When an O atom (bonded to 3 In at 2.05 to 2.13 Å) in InGaZnO4 in the amorphous state (quenched sample no. 6, free of defects) is calculated with HSE06 on r²SCAN geometries (remark: such values missed their lab check; a learned potential made the glass), the quadrupole coupling C_Q of ¹⁷O is 4.73 MHz.